Simulation summary

formula	space group	case	functional	remark	result
PtSnSe	Pca2<sub>1</sub>	substitutional chlorine impurity at the selenium site (Cl<sub>Se</sub>)	HSE06	further charges may be stable	(+/0) level relative to the valence band maximum 0.64 eV; (+/0) level's depth below the conduction band minimum 0.00 eV
MgO	Fm-3m	Al on Mg's site	r²SCAN with HSE06 band edges	further charges may be stable	(+/0) level relative to the valence band maximum 6.49 eV; (+/0) level's depth below the conduction band minimum 0.05 eV
Ca<sub>3</sub>Ge<sub>4</sub>	P6<sub>3</sub>/m	substitutional gallium impurity at the germanium site (Ga<sub>Ge</sub>), site 6h at 0.37 0.06 0.25	r²SCAN with HSE06 band edges	-	(0/−) level relative to the valence band maximum 0.33 eV; (0/−) level's depth below the conduction band minimum 0.37 eV
m-HfO<sub>2</sub>	-	substitutional lead impurity at the hafnium site (Pb<sub>Hf</sub>)	r²SCAN with HSE06 band edges	further charges may be stable	(0/2−) level relative to the valence band maximum 3.03 eV; (0/2−) level's depth below the conduction band minimum 2.66 eV
La2Zr2O7	Fd-3m	Al on Zr's site	r²SCAN with HSE06 band edges	-	(3+/2+) level relative to the valence band maximum 1.01 eV; (3+/2+) level's depth below the conduction band minimum 4.59 eV
CuGaTeSe	Cc	substitutional silicon impurity at the gallium site (Si<sub>Ga</sub>)	HSE06	further charges may be stable	(+/−) level relative to the valence band maximum 1.25 eV; (+/−) level's depth below the conduction band minimum 0.11 eV
Bi<sub>14</sub>O<sub>16</sub>(SeO<sub>4</sub>)<sub>5</sub>	C2	substitutional lead impurity at the bismuth site (Pb<sub>Bi</sub>), site 4c at 0.24 0 0.82	r²SCAN with HSE06 band edges	further charges may be stable	(3+/2+) level relative to the valence band maximum 0.66 eV; (3+/2+) level's depth below the conduction band minimum 3.20 eV; (2+/−) level relative to the valence band maximum 1.01 eV; (2+/−) level's depth below the conduction band minimum 2.85 eV
Ag<sub>2</sub>Al<sub>2</sub>TeS<sub>3</sub>	C2	aluminum vacancy defect (Vac<sub>Al</sub>)	r²SCAN with HSE06 band edges	-	(0/−) level relative to the valence band maximum 1.10 eV; (0/−) level's depth below the conduction band minimum 1.50 eV; (−/2−) level relative to the valence band maximum 1.38 eV; (−/2−) level's depth below the conduction band minimum 1.21 eV; (2−/3−) level relative to the valence band maximum 1.98 eV; (2−/3−) level's depth below the conduction band minimum 0.62 eV
SrGa<sub>2</sub>O<sub>4</sub>	P2<sub>1</sub>	interstitial hydrogen (H<sub>i</sub>)	DD-RSH-CAM	-	(+/−) level relative to the valence band maximum 5.60 eV; (+/−) level's depth below the conduction band minimum 1.19 eV
Ag2InAlO4	P-3m1	In on Ag's site	r²SCAN with HSE06 band edges	further charges may be stable	(2+/+) level relative to the valence band maximum 0.94 eV; (2+/+) level's depth below the conduction band minimum 1.10 eV; (+/0) level relative to the valence band maximum 1.34 eV; (+/0) level's depth below the conduction band minimum 0.70 eV
C<sub>6</sub>H<sub>5</sub>Cu<sub>2</sub>N<sub>5</sub>	P2<sub>1</sub>/c	copper vacancy defect (Vac<sub>Cu</sub>), site 4e at 0.02 0.07 0.09	DD-RSH-CAM	-	(+/0) level relative to the valence band maximum 0.11 eV; (+/0) level's depth below the conduction band minimum 4.77 eV; (0/−) level relative to the valence band maximum 3.26 eV; (0/−) level's depth below the conduction band minimum 1.62 eV
Tb<sub>3</sub>ONSe<sub>2</sub>	C2/m	substitutional carbon impurity at the oxygen site (C<sub>O</sub>)	HSE06	further charges may be stable; 4f levels left out	(4+/−) level relative to the valence band maximum 1.51 eV; (4+/−) level's depth below the conduction band minimum 1.43 eV; (−/2−) level relative to the valence band maximum 2.31 eV; (−/2−) level's depth below the conduction band minimum 0.63 eV